Computed values

Formula	Symmetry	Case	Method	Remark	Result
BaInGe	No. 156	neutral C_i center, 27 atoms/cell	DFT (r2SCAN)	-	density of states within about 0.4 eV of the Fermi level 0.358 states/eV per atom
LaLuCr2CSi2	No. 63	-	PET-OMat-S (machine-learned potential)	-	volume 17.6 Å³/atom
SrMoNiP2	I-4m2	(100) surface, 5.8 Å film	DFT (r2SCAN)	-	density of states within about 0.2 eV of the Fermi level 0.614 states/eV per atom
TiSn4S5Se5	-	Bi substituting for S (site 1 of 5) in a sheet, 1 in 10	r²SCAN+rVV10	doubtful	work function 5.00 eV
CoAl5	No. 140	Cu_Co center, substitution level 1/4	DFT-LDA	doubtful: it includes the strain energy of another functional's geometry	substitution energy 1.40 eV
ZrGeO4	C2/c	Sc substituting for Zr, 1 in 4	DFT (PBEsol)	doubtful: it relaxed to a cell whose proportions differ from the given one's by over 8%	net spin moment of the cell 0.998 μB; largest spin moment on one atom 0.075 μB
MoRu6Al5(001) slab	No. 71	slab thickness = 6.3 Å	DFT-LDA	-	density of states within about 0.2 eV of the Fermi level 0.783 states/eV per atom
KOsF6	R-3	(11-20) surface, 3.8 Å film	SevenNet-l3i5 (machine-learned potential)	-	surface energy 0.17 J/m2